Compound; Symmetry; Method; Calculated energy band gap [eV]
Pd4Ba8Te3S; C2/m; HSE06; 0.85